Simulation summary

Task: estimate the r2SCAN meta-GGA result for cubic Mg1 S8 V4 (F-43m, #216).
Answer: net moment 0.46 μB/atom

Task: estimate the HSE06 hybrid DFT result for cubic ordered AlSb0.125As0.875 (F-43m, #216).
Answer: net moment 0.00 μB/atom

Q: What does r2SCAN meta-GGA give for Ga3SiO6 (R-3)?
A: The net moment is 0.00 μB/atom.

Task: estimate the r2SCAN meta-GGA result for SrMgSn (Pnma).
Answer: net moment 0.00 μB/atom